formula; symmetry; theory; result
monoclinic Zr2Co2Si; C2/c; r2SCAN; "absolute value of the nuclear quadrupole coupling constant of cobalt 26.4 MHz; position of the highest-frequency peak in the cobalt NQR spectrum 5.59 MHz; Vzz at the Si nucleus -2.39 ×10²¹ V/m²; electric field gradient asymmetry η at the silicon nucleus 0.14"
BaPd2PtIn4; R-3m; r2SCAN; "Ba-5d N(EF) per eV per Ba atom 0.41; Pd-4d N(EF) per eV per Pd atom 0.21; Pt-5d N(EF) per eV per Pt atom 0.23; In-5s N(EF) per eV per In atom 0.061; In-5p N(EF) per eV per In atom 0.32"
monoclinic Y3Ni7As4; C2/m; r2SCAN; "R at λ = 450 nm 45 %; R at λ = 550 nm 46 %; R at λ = 633 nm 47 %; R at λ = 650 nm 47 %"
t-lithium iron(III) oxide; Pna21; r2SCAN+U; "mean net atomic charge of Li from Bader analysis 0.90 e; mean net atomic charge of Fe from Bader analysis 1.79 e; mean net atomic charge of O from Bader analysis -1.34 e"
monoclinic K3EuP2S8; P21; r2SCAN+rVV10; "magnetization 0.20 T; electron spin polarisation at εF 84 %"
monoclinic LiBaInO3; P21/m; r2SCAN; enthalpy of formation -2.23 eV/atom
monoclinic Na2CaUCl8; P2/m; r2SCAN+U; cell volume per atom 28.6 Å3/atom
triclinic C18H32O22Y2; P-1; HSE06; computed energy gap 3.38 eV
BiCuO3; P21/c; r2SCAN; "nearest-neighbour Cu–O distance 1.80 angstrom; nearest-neighbour Bi–O distance 2.19 angstrom"
rhombohedral La4Rh2I; R-3m; r2SCAN+rVV10; "volume-specific absorption cross-section σ_abs/V of a small sphere in H₂O (400–700 nm) 17 μm²/μm³; volume-specific absorption cross-section σ_abs/V of a small sphere in H₂O (700–1350 nm) 7.7 μm²/μm³"
hexagonal LaY2Ga6; P6/mmm; r2SCAN; N(EF) 0.39 per eV per atom
hexagonal BaGa4O7; P63/m; r2SCAN; "11 component of the elastic stiffness tensor in Voigt notation 250 GPa; 12 component of the elastic stiffness tensor in Voigt notation 121 GPa; 13 component of the elastic stiffness tensor in Voigt notation 82.9 GPa; 33 component of the elastic stiffness tensor in Voigt notation 276 GPa; 44 component of the elastic stiffness tensor in Voigt notation 64.6 GPa"